Cs₂InSb in Amm2, no. 38 by r2SCAN+rVV10 -> nearest neighbours (In–Sb) 2.90 Å, nearest neighbours (Cs–Sb) 3.90 Å, nearest neighbours (Cs–In) 3.94 Å
MnAuSe₂ in Ibam, no. 72 by HSE06 -> calculated band gap 0.00 eV